Computed values

AuCu₂Ag in P3m1, biaxially strained by -1.2% in the (101̄0) plane
functional: PET-MAD-S 1.6 (machine-learned potential)
atomic volume: 14.6 Å3/atom